| Crystal | Space group | Theory | Result |
|---|---|---|---|
| orthorhombic LiS₂O₂Cl | Imm2 | PBE+D3(BJ) | hole mass (harmonic mean over directions) 1.538 m_e |
| hexagonal YAgSi | P6̄2m | DFT (r2SCAN) | bulk modulus 94 GPa |